N on O's site with added F near the interface of amorphous SiO2 on amorphous InGaZnO4 (1.3 Å into the amorphous InGaZnO4 from interface 1) was studied in HSE06 hybrid DFT (remark: one site in one model; includes a wider rearrangement of the stack; a lower state of another sort isn't counted; an unsure charge correction; its depth differs with its charge; not checked against measurements), where its E_bind (> 0 if bound) relative to interstitial F 5.1 Å into amorphous InGaZnO4, EF at mid-gap (a-InGaZnO4) equals 2.17 eV.